Simulation summary

crystal  symmetry  method  calculated band gap [eV]
LaPdSb  F-43m  r²SCAN+rVV10  0.4
YZnPO  R-3m  GGA-PBE  1.3